Simulation summary

[HSE06 on r²SCAN geometries] amorphous multicomponent oxide with In, Ga and Zn cations in a mole ratio of 3:1:2, O atom (bonded to 2 In and 2 Zn; 3.54 Å from the defect) at an O vacancy (charge +2; the missing O was bonded to 3 In; nearest metals In at 2.1 Å, In at 2.2 Å, In at 2.6 Å, In at 2.7 Å and Zn at 3.6 Å) (remark: such values missed their lab check; a learned potential made the glass): electric quadrupole coupling constant C_Q of the O-17 nucleus = -2.06 MHz
[ωB97M-V/SMD//B3LYP-D4] aqueous cleavage of the Si-N bond of Si(NHSiH3)2F-NHSiH3 (a cluster model of silicon nitride) by NH2OH (by its O), 3 added explicit waters, c(etchant) = 1 mol/L, along the associative path (remark: this method missed its lab check): free energy at 25 °C of the third activated complex (cleavage of the Si-N bond) with the separated reactants taken as zero = 35.3 kJ mol⁻¹, ΔG of the product complex vs. separated reactants (25 °C) = -4.1 kJ mol⁻¹
[r2SCAN] amorphous InGaZnO4 quenched at 3 K/ps, In atom (bonded to 6 O; 3.79 Å from the defect) at an O vacancy (charge 0; the missing O was bonded to 2 Ga and 1 Zn; nearest metals Zn at 1.4 Å, Ga at 1.6 Å, Ga at 2.6 Å, Ga at 3.2 Å and Zn at 3.5 Å) (remark: not checked against measurements; a learned potential made the glass; with the core hole its sign may differ): ΔE_B(In 1s, initial state) with respect to the pristine-film In average = -0.51 eV, initial-state contribution to the In 1s binding energy shift, referenced to the same atom with no defect present = -0.26 eV
[HSE06-D3(BJ)//r²SCAN+rVV10 with a CCSD(T) cluster correction] Si(110) with a monolayer of H (one on each outermost Si atom), etch step H2O2(g) → H2O (near the surface, with no covalent bond to it) + O (on the site's own Si and its neighbour Si), with the surface's Si-Si parted (the first reaction of H2O2 near the Si-Si back bond of (*Si)(*SiH)2Si(OH)), 1.25 nm² surface cell (remark: not checked against measurements): E_ads = E(surface + reactant) − E(surface) − E(reactant) = -0.34 eV, reaction energy from separated reactants to product = -5.42 eV
[r²SCAN+rVV10] RP-type layered perovskite Sr5Ti4O13, stress-free, space group Ccce (remark: not checked against measurements): oxygen character of the valence-band-edge states = 0.98, fraction of Ti character at the bottom of the conduction band = 0.95
[r²SCAN + T-matrix and Boltzmann transport] bixbyite In2O3, oxygen vacancies, 1e20 neutral defects per cm³ at 300 K, in the relaxation time approximation (remark: this method missed its lab check; a lower structure may have been missed; this charge state may not be the stable one): phonon frequency at 50% thermal conductivity accumulation = 1.2 THz, phonon mean free path at 50% cumulative thermal conductivity = 170 nm
[ωB97X-D3(BJ)] gaseous SnHBr2⁻, singlet, anion of: dibromohydridotin: Hirshfeld partial charge on tin = 0.00 e, Hirshfeld partial charge on hydrogen = -0.17 e, Hirshfeld partial charge on each bromine atom = -0.41 e
[r²SCAN+rVV10] F-doped silicon oxide (SiOF) with 7 at.% F (amorphous Si36F8O68 model), one Ar atom, TS geometry at one supercell's bottleneck, centred 2.44 Å from the nearest atom of the empty host, with a closest Ar–F contact of 2.76 Å (remark: the glass is a bond-switching model): Bader topological charge of Ar = 0.00 e, Δr_max of the host atoms = 0.33 Å, glass strain energy = 0.16 eV
[RPBE//rev-vdW-DF2] CO2* → CO* + O* on the Si-terminated Mo5Si3(110) surface: E_TS relative to the gas-phase reactant = 0.62 eV
[r²SCAN with HSE06 band edges] orthorhombic Ta3N5, P_N defect, site 8f (4 Ta, ⟨d⟩ = 2.12 Å), Δμ(P) = -0.37 eV, Δμ(N) = -1.02 eV (remark: not checked against measurements): formation energy (charge +5, Fermi level at VBM) = -4.66 eV, formation energy (charge +4, Fermi level at VBM) = -3.62 eV, formation energy (charge +3, Fermi level at VBM) = -1.78 eV, formation energy (charge +2, Fermi level at VBM) = 0.43 eV, formation energy (charge 0, Fermi level at VBM) = 3.44 eV
[PBEsol on rescaled r²SCAN geometries] cubic WN (Pm-3m): E_f = -0.54 eV atom⁻¹ [measured: WN (phase not stated): formation enthalpy = -24 kJ/mol]
[r²SCAN on HSE06 geometries] 4H-SiC (P63mc), nearest-neighbor B_C–B_C pair, 4H polytype, charge -1, spin 1/2, on the quasi-cubic site of C and the quasi-cubic site of C, about Cs symmetry, nucleus: Si with 4 C at 1.88 to 1.89 Å, 4.78 Å from the atom with the most spin, mean of 2 alike: Voronoi spin population of the atom = 0.009 electrons
[transition-state theory on optB88-vdW//r²SCAN+rVV10] amorphous SiO2 surface with an OH density of 4.1 nm⁻², reaction O-H* + SiMe3(OMe) → O-SiMe3* + MeOH (SiMe3(OMe) = methoxytrimethylsilane), surface cell area 1.45 nm², p = 10 Pa (remark: not checked against measurements; one patch of a glass that a learned potential made; the slab has a lower form): Arrhenius activation energy for desorption of the gaseous product at 250 °C = 0.43 eV, base-10 logarithm of the product desorption rate constant in s⁻¹ at 250 °C = 11.6
[r2SCAN] amorphous Ga2O3, O atom (bonded to 3 Ga at 1.81 to 1.88 Å), defect-free, quenched sample 3 (remark: such values missed their lab check; a learned potential made the glass): electric quadrupole coupling constant C_Q of the O-17 nucleus = 5.26 MHz, electric field gradient asymmetry parameter = 0.24
[r²SCAN on r²SCAN+rVV10 geometries] bare RuAl(110), surface Ru atom (bonded to 6 Al and 4 Ru, and to 2 C of the adsorbate; 0.2 Å above the adsorbate-free surface's top heavy atom; one of 2 alike) beside intact adsorbed pyridine, coverage 1.00 per nm²: Bader charge on Ru in the ground state = -1.32 e, Bader atomic charge q(Ru) in the core-hole final state, hole charge counted = -1.25 e
[HSE06 on r²SCAN geometries] tetragonal SnO2 (P42/mnm), slip along [100] on the (001) plane, glide plane in the 1.60 Å interlayer gap (remark: not checked against measurements): unstable stacking energy, atoms relaxed only perpendicular to the fault plane = 4584 mJ/m²
[optB88-vdW//r²SCAN+rVV10] clean Cu(111), reaction RuCpEt(CO)2 → Ru(C5H5)Et(CO)* + CO* (RuCpEt(CO)2 = dicarbonyl(cyclopentadienyl)(ethyl)ruthenium), 0.88 nm² supercell (remark: r2SCAN+rVV10 missed its lab check on barriers): activation energy E_a referenced to the adsorbed state = 0.57 eV, transition-state energy relative to the separated reactants = -0.23 eV
[r²SCAN+rVV10] initially clean NiAl(110) after adsorption of 17.3 Br atoms per nm², removal of one surface atom as NiBr2(g), 0.92 nm² surface cell (remark: not checked against measurements; a rebuilt layer, which a real surface needn't reach; an upper bound): ΔE_removal at the most favorable site found, with any ligands drawn from the surface = 2.72 eV
[LAK + Landauer transport] interstitial O atom at the asymmetric 53° (12 -10 -2 3)/(-4 -6 10 13) GB in hcp Ru, number 135 of 161 candidate sites, most stable first, ranked by a machine-learned force field, solute areal density 0.77 nm⁻² (remark: the same calculation in r2SCAN missed its lab check on pure metals' clean boundaries; may depend on the cell's size): segregation-induced change in GB specific resistance = 0.067 fΩ m², specific resistance = 0.862 fΩ m², ⟨R⟩ from the (12 -10 -2 3) grain side = 54.3 %, ⟨R⟩ from the (-4 -6 10 13) grain side = 61.2 %, specific Landauer conductance (per unit area) = 0.6704 ×10¹⁵ S/m²
[r²SCAN+rVV10] CH4 adsorbed on hydroxylated monoclinic HfO2(001), with 7.6 bridging OH per nm², coverage 0.95 per nm², intact: min. nonbonded d(H···Hf), H in adsorbate, Hf in surface = 3.13 Å, largest change in d(C–H) from the free to the adsorbed molecule = 0.005 Å
[PBEsol on r²SCAN geometries] cubic InP (F-43m), glide on (111) with slip vector 1/2[1-10], shuffle set, free-electron concentration of 2×10²⁰ cm⁻³ (remark: not checked against measurements): unstable stacking energy, atoms relaxed only perpendicular to the fault plane = 864 mJ/m²
[r²SCAN on HSE06 geometries] alpha-Al2O3 (R-3c), interstitial Cu, charge 0, spin 1/2, about C1 symmetry, nucleus: O with 4 Al at 1.80 to 2.21 Å and 1 Cu at 2.22 Å, 2.21 Å from the atom with the most spin (remark: this charge is never the stable one): ¹⁷O quadrupole coupling constant = 2.07 MHz, Voronoi spin population of the atom = 0.105 electrons
[r²SCAN+rVV10] Ti substituting for W adjacent to V_S in free-standing monolayer 2H-WS2 (remark: depends on the cell's size; such values missed their lab check): (+1/0) charge transition level above the VBM = -0.19 eV, donor ionization energy (+1/0) = 2.16 eV, vacuum-aligned ε(+1/0) = -6.14 eV
[RPBE//rev-vdW-DF2] decomposition of SiClF2* into SiF2* and Cl* over Ni/Si-terminated NiSi(010) (lattice constants ordered b < a < c) (remark: not checked against measurements): reaction energy at infinite separation of the adsorbed species = -0.44 eV